Q: What does PBEsol on HSE06 geometries give for a substitutional Mn impurity at the Ga site adjacent to a substitutional O impurity at the N site in wurtzite GaN (charge 0, spin 5/2, about Cs symmetry, nucleus: Ga with 4 N at 1.91 to 1.97 Å, 3.19 Å from the atom with the most spin, mean of 2 alike)?
A: The ⁶⁹Ga nuclear quadrupole coupling eQV_zz/h is -7.59 MHz and the Voronoi spin population of the atom is 0.011 electrons.

Task: estimate the DD-PBE0 on HSE06 geometries result for F on O's site next to Ti on Ga's site in beta-Ga2O3 [C2/m] (charge +1, spin 1/2, on the O site with 3 Ga at a mean 1.91 Å and the Ga site with 6 O at a mean 2.00 Å, about C1 symmetry, nucleus: Ga with 4 O at 1.83 to 1.86 Å, 3.34 Å from the atom with the most spin) (remark: the sign means little, as η is near 1).
Answer: ⁶⁹Ga nuclear quadrupole coupling eQV_zz/h 15.9 MHz